Calculated properties

DFT-PBEsol run on ordered Zr0.5Ti0.5Si (space group Pmc21, orthorhombic), (010) face, slab thickness = 15.4 Å finished: surface energy = 2.54 J/m^2